Simulation summary

Sn₂CaSrO₆ (space group I4̄2m) was studied in DFT-PBEsol, where its conduction-band effective mass equals 0.30 m0.
Within MACE-MPA-0 (machine-learned potential), FeSc₅HfSb₂ (space group Amm2) is found to have a heat of formation of -0.53 eV atom⁻¹.